Simulation summary

When SrMnCoAs2 in I-4m2 (+1.6% biaxial strain in the (001) plane) is calculated with PBEsol, the volume is 17.7 Å³/atom. We ran MACE-MPA-0 (machine-learned potential) on Pb2HfSnO6 in Fm-3m and found that its volume is 14.2 Å³/atom. When TaNbO5 in Pm (+1% biaxial strain parallel to (010)) is calculated with PBE, the volume is 14.3 Å³/atom. We ran PBE+D3(BJ) on ordered CaS0.5Se0.5 in P-6m2 and found that its volume is 29.3 Å³/atom.